First-principles data

Compound	Space group	Case	Functional	Remark	Result
amorphous InGaZnO4 (a-InGaZnO4)	-	O atom (bonded to 3 In and 1 Ga; 3.70 Å from the defect) at interstitial H (charge -1; as a hydroxyl; nearest metals Ga at 2.4 Å, Ga at 2.5 Å, Ga at 2.7 Å, In at 2.8 Å and Ga at 2.9 Å)	DFT-r2SCAN	such values missed their lab check; a learned potential made the glass; it may ionize in a larger cell; metals trap two of the electrons, and in HSE06 such forms are almost never as stable as charge +1	¹⁷O quadrupole coupling constant (C_Q) -2.48 MHz; quadrupolar asymmetry 0.37
Ti	P63/mmc	carbon atoms inserted at random interstitial positions, mean over directions with stationary atoms, 3.1 defects for every 100 sites of the host lattice	r²SCAN + Kubo-Greenwood on PBEsol geometries	not checked against measurements; the extrapolation to zero broadening is over 20% unsure	residual electrical resistivity 43.4 μΩ-cm; ratio of residual resistivity ρ0 to defect content 14 μΩ cm per % of sites
the gas-phase dissociative ionization e⁻ + AlH2Me → AlHMe + H⁺ + 2 e⁻	-	-	PBE0-D3(BJ)//ωB97X-D3(BJ)	not checked against measurements	thermochemical reaction threshold ΔE(0 K) 17.03 eV
Ag at the [-111] Σ13 (431) symmetric tilt grain boundary in fcc Cu	-	Cu-site substitution at the site of greatest compression, GB area per solute 0.98 nm²	DFT-r2SCAN	this method missed its lab check	segregation energy ΔE_seg from a bulk Cu substitutional site (negative if bound) 0.04 eV
Si0.5Ge0.5(100) slab with one Si-bound OH and one Ge-bound H per dimer, alternating between the two sides of the row	-	C atom (in C5H8O2; bonded to 3 H and C; one of 2 alike) of reacted acetylacetone (enol) (inserted into a surface Ge-Si bond), surface coverage 0.82 nm⁻²	HSE06 ΔSCF on r²SCAN+rVV10 geometries	one random arrangement of the alloy; other products may be lower	C 1s BE (vs. E_vac of the adsorbate-free surface, one-point calibration to experiment) 288.87 eV
intermetallic Al2Ti	Cmmm	titanium vacancy, with lattice parameters ordered a < b	DFT-r2SCAN	this method missed its lab check on diffusion in compounds; uses lower magnetic states in which it wasn't relaxed	activation energy for migration along [100] 2.39 eV; Qa (E_f + Em), stoichiometric crystal at 300 °C 3.81 eV; migration barrier along b 2.46 eV; total diffusion barrier along the b axis including defect formation, at stoichiometry and 300 °C 3.88 eV
the gas-phase reaction B(NEtMe)3 + H2S → B(NEtMe)2(SH) + HNEtMe	-	-	ωB97M-V//PBE0-D3(BJ)	not checked against measurements; the barrier from the reactants' complex may be much higher	one-step activation enthalpy at 298 K relative to the separated reactants 71.1 kJ/mol; one-step Gibbs free energy barrier at 298 K and 1 bar relative to the separated reactants 119 kJ/mol; one-step Gibbs free energy barrier at 500 K and 1 bar relative to the separated reactants 151 kJ/mol; one-step Gibbs free energy barrier at 700 K and 1 bar relative to the separated reactants 183 kJ/mol
non-crystalline Al2O3 with 7.2 surface OH groups per square nanometer	-	reaction O-H* + MoO2Cl2 → O-MoO2Cl* + HCl at a full inhibitor layer of trichloro(propyl)silane (bound by Si(nPr)Cl3 + H* → SiC3H7Cl2* + HCl; 2.7 per nm²), less one molecule per cell,, 1.11 nm² slab cell, gas phase at 10 Pa	transition-state theory on ωB97M-V//r²SCAN+rVV10	not checked against measurements; one patch of a glass that a learned potential made; the slab has a lower form; with estimated vibrations	kB T² d ln k_des/dT for the gaseous product at 400 °C 0.47 eV; decadic logarithm of the rate constant for release of the gaseous product from the surface in s⁻¹ at 400 °C 12.6
non-crystalline HfO2 with 6.7 surface OH groups per square nanometer	-	reaction O-H* + Hf(OtBu)4 → O-Hf(OtBu)3* + tBuOH (Hf(OtBu)4 = tetrakis(tert-butoxo)hafnium) at a full inhibitor layer of bis(dimethylamino)dimethylsilane (bound by SiMe2(NMe2)2 + H* → SiC4H12N* + C2H7N; 1.7 per nm²), simulation cell cross-section 1.19 nm²	ωB97M-V//r²SCAN+rVV10	not checked against measurements; a surface atom is drawn up, over an unknown barrier; one patch of a glass that a learned potential made	reaction energy with the products still adsorbed, referenced to the separated reactants -0.05 eV; overall reaction energy, separated reactants to separated products 0.41 eV
gas-phase reaction PdMe2(PMe3)2 → PdMe(PMe3)2 + Me	-	-	PBE0-D3(BJ)	not checked against measurements	BDE_298 224.9 kJ/mol; reaction entropy ΔSr (298 K, 1 bar) 187 J/(mol K)
gas-phase reaction SiMe3(NEt2) → SiHMe3 + EtN=CHMe	-	-	CCSD(T)//PBE0-D3(BJ)	not checked against measurements	Δ‡H at 298 K (one step) 335.1 kJ/mol
otherwise uncovered (001) face of silicon in its 2×1 reconstruction	-	band of the wag of SiH2 bonded to two Si (one mode per cell) at the reacting site before the step SiH2* → Si* + H2(g) (bridging the two atoms of one dimer (Si and Si)), supercell cross-section 2.4 nm²	rev-vdW-DF2	not checked against measurements	infrared intensity I⊥ (per cell, field perpendicular to the surface plane) 0.0 km/mol
Ga(CH3)3···Cl pre-reaction complex for gas-phase abstraction leading to Ga(CH2)(CH3)2 + HCl	-	doublet spin state	ωB97M-V//ωB97X-D3(BJ)	not checked against measurements	enthalpy at 298 K with respect to the infinitely separated reactants -165.8 kJ/mol
vacancy-compensated Ga-doped Hf0.5Zr0.5O2 in the antipolar Pbca structure, 18.8% Ga on cation sites, 4.69% V_O on O sites	-	fully relaxed, single Hf13Zr13Ga6O61 SQS	HSE06 on r²SCAN+rVV10 geometries	not checked against measurements	energy relative to the polar o-phase (Pca2_1) -2.5 meV per formula unit
polar orthorhombic (Pca21) ZrO2 with Sn on 3.12% of the cation sites and uncompensated vacancies on 1.56% of the O sites	-	stress-free, one quasi-random Zr31SnO63 cell	DFT-r2SCAN	not checked against measurements	average clamped static dielectric constant 26.4; average ion-clamped dielectric constant ε∞ 5.12; clamped static relative permittivity along a (long axis) 22.3; low-frequency dielectric constant along [010], clamped cell 28.0; polar-axis (c) static dielectric constant, strain-clamped 28.8
surface reaction Mo((CH3)3CN)Cl2* = MoCl2* + (CH3)3CN* at Mo(110)	-	-	RPBE//rev-vdW-DF2	this method puts whole depositions too far uphill; a bond is so stretched that an adsorbate may be little more than its pieces	energy change of the surface reaction, each species adsorbed on its own -1.17 eV
ordered Hf0.5Zr0.5O2	Pc	gallium substituting for hafnium, M_tot = 0 μ_B at q = -1, M_tot = 1 μ_B at q = -2	DFT-HSE06	one charge is never the lowest (negative U); such values missed their lab check	reorganisation energy λ for q = -1, starting at the q = -2 equilibrium geometry 1.38 eV; dimensionless Huang–Rhys coupling constant S for the defect relaxing in charge state -1 from its charge -2 geometry 35; effective phonon frequency ħΩ for charge state -1 in the -1/-2 configuration coordinate diagram 35 meV; effective phonon frequency ħΩ for charge state -2 in the -1/-2 configuration coordinate diagram 28 meV
amorphous In-Zn oxide (In:Zn = 1:3)	-	O atom (bonded to 2 In and 2 Zn; 3.90 Å from the defect) (the lower in coupling of 2 such) at an O vacancy holding one H (charge -1; as H on metal; the missing O was bonded to 1 In and 3 Zn; nearest metals In at 1.4 Å, Zn at 1.8 Å, Zn at 2.1 Å, Zn at 2.7 Å and Zn at 3.3 Å)	HSE06 on r²SCAN geometries	such values missed their lab check; a learned potential made the glass; it may ionize in a larger cell; metals trap two of the electrons, and in HSE06 such forms are almost never as stable as charge +1; the sign means little, as η is near 1	¹⁷O quadrupole coupling constant (C_Q) -2.86 MHz
gaseous InH(NEt2)⁺	-	singlet, cation of: (diethylamido)hydridoindium	ωB97X-D3(BJ)	-	distance between the central In atom and a coordinating H atom 1.648 Å; In-N internuclear distance 1.929 Å; angle H-In-N 180 deg
a free-standing (112) film of 6 cation layers cut from anatase (I41/amd) TiO2	-	with 1 × (O added as a peroxide) on each face per 29 Å² cell	HSE06 on r²SCAN+rVV10 geometries	not checked against measurements; the k-mesh can miss a band edge	ionisation energy I (mean of top and bottom faces) 8.91 eV; E_vac − E_CBM averaged over both faces 5.14 eV; calculated band-gap energy (counting any surface states) 3.76 eV
polar Pca2₁ Hf0.5Zr0.5O2 containing Gd on 6.25% of cation sites together with compensating O-site vacancies on 1.56% of O sites	-	film orientation (001), biaxial strain -3%, one Hf15Zr15Gd2O63 SQS, switching path: uniform, via tetragonal	DFT-PBEsol	the same calculation in r2SCAN+rVV10 missed its lab check; real films switch at far lower fields	homogeneous-switching coercive field from the path's steepest slope, forward 10.1 MV/cm; theoretical intrinsic coercivity from the steepest slope of the polarization-reversal path, backward 6.8 MV/cm
hydroxylated monoclinic ZrO2(-111), with 4.5 bridging OH per nm²	-	surface Zr atom (bonded to 6 O; 1.4 Å below the adsorbate-free surface's top heavy atom) beside intact adsorbed acetic acid, coverage 0.75 per nm²	HSE06 ΔSCF on r²SCAN+rVV10 geometries	its lab check passed, but had no case like this; its calibration, in a metal, may not carry over; at best metastable, as a reacted form is lower; a bond of the surface opens; less sure for a transition metal in a compound	Zr 3d5/2 BE (vs. E_vac of the adsorbate-free surface, one-point calibration to experiment) 186.45 eV
HfCl4 on AlN(0001) with the top Al atoms 75% NH2- and 25% NH3-covered	-	not dissociated, surface concentration 1.00E14 cm-2	RPA+rSE@PBEsol//r²SCAN+rVV10	not checked against measurements; the slab has an unscreened polarization field	electronic adsorption energy ΔE_ads, exothermic negative -1.69 eV
bare (110) face of tungsten	-	reaction HfCp(OMe)3 → HfC8H12O3* + H* + H* (in which further bonds part too; HfCp(OMe)3 = (cyclopentadienyl)trimethoxohafnium), 1.13 nm² slab cell, gas phase at 10 Pa	transition-state theory on rev-vdW-DF2//r²SCAN+rVV10	this method missed its lab check on sticking probabilities; other bonds change too; with estimated vibrations	common logarithm of the rate coefficient for the reverse process (per second) at 250 °C -12.3
amorphous fluorinated silicon oxide (SiOF) with 7 at.% fluorine (simulation cell Si36F8O68)	-	reaction Si-F + H2O → Si-OH + HF of one molecule with one Si-F bond, at one 1.58 Å bond picked for a low transition state, with the attacked Si bonded to 1 F and 3 O, and the leaving F to 1 Si, at the transition state	r²SCAN+rVV10	the glass is a bond-switching model	imaginary frequency ωi of the unstable mode in an otherwise rigid glass 430 cm⁻¹; Si(attacked)–F(leaving) distance 2.07 Å; separation between the Si under attack and the incoming molecule's O 1.74 Å; d(O_molecule–H_transferred) 1.10 Å; r(leaving F···transferred H) 1.30 Å
interstitial H in amorphous In-Ga-Zn oxide (In:Ga:Zn = 2:1:3)	-	162-atom sample no. 5	r²SCAN + transition-state theory	a learned potential made the glass; not checked against measurements	proton diffusivity relative to that of the deuteron at 100 °C 1.7; proton diffusivity relative to that of the deuteron at 200 °C 1.7; proton diffusivity relative to that of the deuteron at 300 °C 1.6; proton diffusivity relative to that of the deuteron at 400 °C 1.5
a-SiCN:H (39 at.% H, Si36N22C28H54)	-	reaction Si-CH3 + HCl → Si-Cl + CH4 of one molecule with one Si-CH3 bond, at one 1.87 Å bond picked as typical, with the attacked Si bonded to 4 C, and the leaving C to 3 H and 1 Si at angles of 111°, 111° and 112° to the bond, before the molecule comes	r²SCAN+rVV10	the glass is a bond-switching model	Bader atomic charge Q of the attacked silicon centre 2.82 e; Bader effective charge of the departing C atom -0.73 e
amorphous Ga-Zn oxide (Ga:Zn = 1:5)	-	O atom (neighbours Ga at 1.81 Å (which has 4 O), Zn at 1.93 Å (3 O), Zn at 2.00 Å (5 O); 2.7 Å from the defect) at interstitial H (charge 0; as H on metal; nearest metals Zn at 1.6 Å, Zn at 1.7 Å, Zn at 2.6 Å, Zn at 2.7 Å and Ga at 3.3 Å)	HSE06 on r²SCAN geometries	a learned potential made the glass; the structure isn't a minimum in HSE06; this form is never the stable one in HSE06	isotropic component of the ¹⁷O hyperfine tensor -14.0 MHz; ¹⁷O hyperfine principal value (smallest in magnitude) 7.1 MHz; ¹⁷O hyperfine coupling Ayy (intermediate-magnitude principal value) 7.3 MHz; largest-magnitude ¹⁷O A-tensor principal component -56.5 MHz
the reaction Ta((CH3)3CN)* → Ta(CH3C(CH2)(CH3)N)* + H* on N-terminated ε-TaN(10-11)	-	-	harmonic transition-state theory on rev-vdW-DF2	this method missed its lab check on barriers	lg(k_fwd/s⁻¹) at 200 °C 10.5; lg(k_fwd/s⁻¹) at 300 °C 10.9; lg(k_fwd/s⁻¹) at 400 °C 11.1; common logarithm of the rate constant of the back reaction in s⁻¹ per site, at 300 °C and unit coverages 1.9
niobium palladium silicide (NbPdSi)	Pnma	after r2SCAN structural relaxation, unit cell with b < a < c	r²SCAN+SOC	-	specific Sharvin conductance, (001) plane 0.407 ×10¹⁵ S/m²; specific Sharvin conductance, (100) plane 0.392 ×10¹⁵ S/m²; specific Sharvin conductance, (010) plane 0.375 ×10¹⁵ S/m²; specific Sharvin conductance, (110) plane 0.372 ×10¹⁵ S/m²; specific Sharvin conductance, (101) plane 0.409 ×10¹⁵ S/m²; specific Sharvin conductance, (011) plane 0.375 ×10¹⁵ S/m²
adsorbate-free Ir (111) facet	-	Zn atom (in CH3Zn; bonded to C, and to 3 Ir of the surface) of reacted ZnMe2 (split into CH3Zn (on Ir) and CH3 (on Ir)), surface coverage 0.98 nm⁻²	r²SCAN+rVV10	other products may be lower	zinc–carbon bond length 1.93 Å; distance from Zn to the nearest surface Ir atom 2.59 Å; length of the longest bond from zinc to surface iridium 2.65 Å; z coordinate relative to the highest non-hydrogen atom of the slab without adsorbate 2.1 Å
hydroxylated (101) surface of α-cristobalite SiO2, 4.9 OH nm⁻², all single silanols	-	reaction O-H* + SiH2(NHtBu)2 → O-SiH2(NHtBu)* + tBuNH2 (first ligand exchange), periodic surface cell, 1.63 nm²	HSE06-D3(BJ)//r²SCAN+rVV10	r2SCAN+rVV10 missed its lab check on barriers	energy barrier measured from the adsorbed state 0.39 eV; energy of the transition state above the separated reactants -0.82 eV; energy barrier of the reverse surface reaction, from adsorbed products 0.95 eV; energetic span δE, max(Ej − Ei) with state j after state i, desorption included 0.52 eV